At the Boltzmann equation in r²SCAN+U level, Cs3Mn3V4O16 (P-1) (remark: without scattering by spins) shows a κ_lat anisotropy (most conductive over least conductive direction) at room temperature calculated with r2SCAN+U of 3.38, a lowest directional κ_L at room temperature (r²SCAN+U) of 0.38 W/(m K) and an average lattice thermal conductivity at room temperature from the Boltzmann transport equation with r2SCAN+U of 0.87 W/(m K).